First-principles data

compound; symmetry; functional; remark; result
TaNbC2; R-3m; PBEsol; -; energy of formation -0.66 eV per atom
ScY2AlN4; Cmmm; PBEsol; -; "density 5.116 g/cm³; mean distance to the nearest neighbour 2.222 Å; lattice constant a 6.504 Å; lattice constant b 9.400 Å; lattice constant c 3.247 Å; mean distance from the Y site to its 6 nearest neighbours 2.320 Å"
PbSn2; Fm-3m; PBE; doubtful; mean Fermi velocity 7.269 10⁵ m/s
TiWRuIr; P4mm; MACE-MPA-0 (machine-learned potential); -; volume 15.0 Å³ per atom